DFT results

crystal & space group & case & method & remark & E$_{surf}$ [J/m2] \\
\hline
SrAu$_2$SiSe$_4$(010) & No. 23 & 11.6 Å thick film & HSE06 hybrid DFT & - & 0.35 \\
CaPd$_2$SiP(100) & No. 107 & 4.1 Å thick film & HSE06 hybrid DFT & doubtful: it includes the strain energy of another functional's geometry & 1.08 \\